reaction Ir(MeCp)(cod)(g) + 28 HCOOH(g) → Ir(s) + 42 CO(g) + 47/2 H2(g) + 14 H2O(g), cod: 1,5-cyclooctadiene
functional: ωB97M-V with measured sublimation enthalpies
remark: this method missed its lab check
enthalpy change of the reaction at 298 K: 27.10 eV